Simulation summary

| Crystal | Symmetry | Functional | Static permittivity that screens a point charge |
|---|---|---|---|
| monoclinic SrMgCdP2 (strontium magnesium cadmium phosphide) | P2_1/c, #14 | GGA-PBEsol | 16.4 |
| CaLu2ZrS6 | C2/m | r2SCAN+rVV10 | 14.7 |
| rhombohedral BiInSe3 (bismuth indium selenide) | R3m, #160 | r2SCAN+rVV10 | 33.8 |